First-principles data

YBi2RuO8 (space group Cmmm) / r²SCAN / Y 4d PDOS at E_F (states/eV/Y atom): 0.022 / Bi 6s PDOS at E_F (states/eV/Bi atom): 0.14 / Bi 6p PDOS at E_F (states/eV/Bi atom): 0.010 / Ru 4d PDOS at E_F (states/eV/Ru atom): 0.18 / O 2p PDOS at E_F (states/eV/O atom): 0.099